Within r²SCAN, the zinc gallium oxide ZnGa10O16 in R3m is found to have a ΔEf of -2.0 eV per atom.
Within r2SCAN+rVV10, the barium calcium telluride BaCaTe4 in I422 is found to have a ΔEf of -1.3 eV per atom.
Within r²SCAN, CdCu2GeSe2S2 in C2 is found to have a ΔEf of -0.5 eV per atom.
Ba5(BO3)3(CN) in C2221 was studied in HSE, where its ΔEf equals -2.6 eV per atom.
Within r²SCAN, aluminum antimonate (AlSbO4) in Pbcn is found to have a ΔEf of -2.3 eV per atom.
the zirconium tantalum sulfide ZrTaS4 in P2/m was studied in rev-vdW-DF2, where its ΔEf equals -1.3 eV per atom.
Pb2MgO5 in Cmcm was studied in r²SCAN, where its ΔEf equals -1.4 eV per atom.
intermetallic Mg2PdCd2 in I4/mmm was studied in r²SCAN, where its ΔEf equals -0.2 eV per atom.
Within r²SCAN, Ag16Cd7AuSi8O32 in P1 is found to have a ΔEf of -1.4 eV per atom.
Sc3Ni4Ge4 in Immm was studied in r²SCAN, where its ΔEf equals -0.8 eV per atom.
BaAlO4B in P21/c was studied in r²SCAN, where its ΔEf equals -3.1 eV per atom.
Within r2SCAN+rVV10, AlNaSi2O6 jadeite is found to have a ΔEf of -3.1 eV per atom. In experiments on it, the formation enthalpy is -3030.9 kJ/mol (jadeite, 298 K).